Computed values

With r2SCAN+rVV10, we obtain for adsorbed CF on the Si0.5Ge0.5(100)-2×1 surface with singly H-terminated dimers (one H per dimer atom) (coverage 0.82 per nm², reacted: CHF (with H from the surface, on Ge and Si)) (remark: one random arrangement of the alloy) a minimum C-Ge distance between adsorbate C and surface Ge of 2.02 angstrom, a minimum C-Si distance between adsorbate C and surface Si of 1.92 angstrom and a minimum C-H distance between adsorbate C and surface H of 1.10 angstrom.
With r2SCAN+rVV10, we obtain for C2H2 on clean Ge(100)-p(2×2) with buckled dimers (intact molecule, surface coverage 0.78 nm^-2) a minimum C-Ge distance between adsorbate C and surface Ge of 1.97 angstrom, a largest change in C-C bond length on adsorption of 0.142 angstrom and a maximum change in C–H bond length upon adsorption of 0.027 angstrom.